{"compound": "diamond cubic Si", "space_group": "Fd3̄m", "system": "Ge-Fe pair (Ge_Si–Feᵢ), charge +1, spin 3/2, about Cs symmetry, nucleus: Fe with 9 Si at 2.41 to 2.79 Å and 1 Ge at 2.83 Å, part of the defect and with the most spin", "method": "HSE06", "atomic spin population (Voronoi partitioning) [electrons]": 2.773, "integrated s spin density inside the atomic PAW sphere [electrons]": 0.016, "l = 1 component of the spin population in the atom's PAW sphere [electrons]": 0.016, "d-orbital spin population in the atom's PAW sphere [electrons]": 2.705}
{"compound": "4H-SiC", "system": "Cl-H pair (Cl_C–Hᵢ), 4H polytype, charge -1, spin 1/2, on the hexagonal site of C, about C1 symmetry, nucleus: C with 4 Si at 1.87 to 1.89 Å, 4.39 Å from the atom with the most spin", "method": "r2SCAN on HSE06 geometries", "atomic spin population (Voronoi partitioning) [electrons]": 0.015}